Calculated properties

DFT (PBEsol) run on Ta2SnO6 (C2/m), (010) surface, 7.7 Å film finished: calculated band gap = 2.52 eV
DFT (PBEsol) run on La8SiGeP4Se2 (P-1) finished: density of states within about 0.4 eV of the Fermi level = 0.358 states/eV per atom, energy of mixing from La4GeP2Se and La4SiP2Se in the P-1 structure = -0.767 meV/atom
HSE06 hybrid DFT run on AgInPtO4 (Imma), Ga substituting for In, 1 in 4 finished: calculated widest gap near the Fermi level = 2.062 eV, calculated gap between filled and empty levels = 2.062 eV
HSE06 hybrid DFT run on HgTl2GeBr6 (R3), lead incorporated on the thallium sublattice (site 1 of 2), sublattice concentration 1/6 (remark: doubtful) finished: net spin moment of the cell = 0.500 μB, largest spin moment on one atom = 0.186 μB
DFT-LDA run on AlMoWTi (F-43m), (110) surface plane, thickness t = 8.8 Å (remark: doubtful: it includes the strain energy of another functional's geometry) finished: surface energy = 2.40 J/m²
HSE06 hybrid DFT run on Bi2Mg2Sr (P-1), sodium incorporated on the strontium sublattice, sublattice concentration 1/5 finished: calculated widest gap near the Fermi level = 0.297 eV, calculated gap between filled and empty levels = 0.000 eV
r2SCAN+D3(BJ)-ATM run on Ga2Al3N5 (C2/m), (100) surface, 9.8 Å film finished: ionization potential = 4.80 eV
r2SCAN meta-GGA run on HfZrAsP (R3m) finished: lattice constant a = 3.701 Å, lattice constant c = 19.30 Å
DFT (PBEsol) run on NiCo2V (R-3m), (0001) surface plane, thickness t = 17.9 Å (remark: doubtful) finished: calculated band gap = 0.00 eV
DFT-LDA run on Ti2Ta2Zn (Fmmm), (100) surface, 3.5 Å film (remark: doubtful) finished: density of states within about 0.2 eV of the Fermi level = 1.435 states/eV per atom
v2-sregTM run on Ag3Zr2 (I4/mmm), (110) surface plane, thickness t = 9.5 Å finished: work function = 4.12 eV
r2SCAN meta-GGA run on HfNi3Ge2 (P63/mmc), (10-10) surface, 3.5 Å film finished: mean distance to the nearest neighbour = 2.401 Å, distance between the film's outermost nuclei = 2.321 Å, shortest distance between two atoms = 2.328 Å